DFT results

MgCdTe2 (R3m), Te vacancy, site 3a at 0 0 0.88 by r2SCAN+rVV10 with HSE06 band edges -> number of unpaired electrons in the +2 charge state 0.00, number of unpaired electrons in the 0 charge state 0.00, number of unpaired electrons in the -1 charge state 1, number of unpaired electrons in the -2 charge state 0.00
elpasolite Cl₆Cs₂ErNa, chlorine interstitial (Clᵢ) by r2SCAN+rVV10 with HSE06 band edges -> number of unpaired electrons in the +1 charge state 0.00, number of unpaired electrons in the 0 charge state 1, number of unpaired electrons in the -1 charge state 0.00
K3Ag3As2 (R-3m), Ag on K's site, site 6c at 0 0 0.41 by r2SCAN+rVV10 with HSE06 band edges -> number of unpaired electrons in the 0 charge state 0.00, number of unpaired electrons in the -1 charge state 1
chalcopyrite CuGaS2 (I-42d), S vacancy by r2SCAN with HSE06 band edges -> number of unpaired electrons in the 0 charge state 0.00, number of unpaired electrons in the -1 charge state 1, number of unpaired electrons in the -2 charge state 0.00